1T-NbSe$_{2}$ in P-3m1, trigonal
functional: HSE12
density of states within about 0.4 eV of the Fermi energy: 0.435 states/eV per atom

GaCuLaCa, (110) film, ~10 Å thick, outermost Ca replaced by Mg
functional: DFT-HSE06
work function Φ: 3.26 eV

Zr3Cu4Si4 in C2/m
functional: DFT (LDA)
density of states within about 0.4 eV of the Fermi energy: 0.428 states/eV per atom

CrNaF$_{6}$ (001) in Fm-3m, cubic, 12.2 Å slab
functional: r2SCAN+rVV10
remark: doubtful: the run may have ended in a false, metastable or unconverged electronic or spin state
work function Φ: 7.98 eV

W2Al5 in P4/mbm, neutral Al vacancy (site 2 of 2), 42-atom cell, W-rich
functional: DFT-r2SCAN
remark: doubtful: a label or description may not fit the structure that was computed
defect formation energy: 1.77 eV

MgTe in R-3m, rhombohedral, sheet, 2 ML
functional: rVV10
cleavage energy: 0.27 J m⁻²

ordered CdS$_{0.75}$Se$_{0.25}$ (010) in C2/m, monoclinic, 9.6 Å slab
functional: BEEF-vdW
density of states within about 0.2 eV of the Fermi energy: 0.168 states/eV per atom

Mg2Rh in Cmcm, neutral Mg vacancy (12-fold site), 36-atom cell
functional: DFT-r2SCAN
density of states within about 0.4 eV of the Fermi energy: 0.306 states/eV per atom

half-Heusler PtTiGe, Li$_\text{Ti}$ center, sublattice concentration 1/8
functional: DFT-HSE06
theoretical largest spacing between adjacent energy levels near the Fermi level: 1.147 eV
theoretical energy gap between occupied and unoccupied states: 0.000 eV

Ti$_{5}$Ge$_{3}$ in P6$_{3}$/mcm, hexagonal, Cu$_\text{Ti}$ center (15-fold site), sublattice concentration 1/20
functional: DFT-PBEsol
density of states within about 0.4 eV of the Fermi energy: 0.715 states/eV per atom

linzhiite (FeSi$_{2}$), As$_\text{Fe}$ center, sublattice concentration 1/8
functional: PBEsol+DMFT
largest persistent d-electron local moment in the paramagnet: 0.500 Bohr magnetons
largest instantaneous d-electron local moment: 1.654 Bohr magnetons

ScAg8 in I4/mmm, (110) surface, 12.2 Å film
functional: DFT-r2SCAN
specific surface energy: 0.93 J m⁻²

Sc5Co2In4 in Pbam
functional: DFT (LDA)
theoretical E$_{gap}$: 0.00 eV

Ni$_{6}$MgAsP$_{3}$ in Amm2, orthorhombic
functional: DFT (LDA)
remark: doubtful: it includes the strain energy of another functional's geometry
ΔH$_{mix}$ relative to MgNi$_{6}$As$_{4}$ (P-6m2) and MgNi$_{6}$P$_{4}$ (P-6m2): -6.984 meV/atom

ordered Cs$_{0.5}$Rb$_{0.5}$CdP in P-3m1, trigonal, neutral Cd$_\text{P}$ center, vs. pure elements, 24 atoms/cell
functional: PBEsol+D3
remark: doubtful: it includes the strain energy of another functional's geometry
defect formation energy: 2.13 eV

La3Y2Au3 in Immm
functional: DFT-r2SCAN
density of states within about 0.2 eV of the Fermi energy: 0.891 states/eV per atom